Simulation summary

compound	space group	case	functional	remark	result
CdGeO$_{6}$Te	P312, trigonal	-	HSE	without LO-TO splitting	maximum zone-center phonon frequency (no LO-TO splitting) 738 cm-1
Hf2Zr2SeS4Te3	Pm	-	HSE06+D3(BJ)	-	atomic volume 24.4 Å³ per atom
CuTi$_{4}$	I4/mmm, tetragonal	-	r²SCAN	-	ρ × λ parallel to the c axis 14.30 10⁻¹⁶ Ω m²
ordered Ba$_{0.25}$Ca$_{0.75}$S	Cmmm, orthorhombic	+4.5% shear strain between [001] and [100]	GGA-PBEsol	-	static dielectric constant κ 14.8
ordered Ga$_{0.5}$Al$_{0.5}$P	P$\bar{4}$m2, tetragonal	-	GGA-PBEsol	-	lowest zone-center optical phonon frequency (negative if imaginary) 116.5 cm-1; lattice thermal conductivity at 300 K, averaged over x, y and z 46.50 W/m-K; κ$_{lat}$ ⊥ c at 300 K 49.78 W/m-K; phonon thermal conductivity along the c-axis at 300 K 39.95 W/m-K; average lattice thermal conductivity of the isotopically pure crystal at 300 K 47.58 W/m-K
HfS$_{2}$Sn	R$\bar{3}$m, rhombohedral	-	LDA	-	average DOS within approximately ±0.2 eV of the Fermi level 0.422 states/eV per atom; Fermi-surface average of v$_{F}$ 7.173 10⁵ m/s
RuPt2Zn	P4/mmm	-	HSE12s	without LO-TO splitting	maximum zone-center phonon frequency (no LO-TO splitting) 220 cm-1
CoAsS	Pca21	-	r2SCAN+rVV10	-	ΔE$_{f}$ -0.56 eV per atom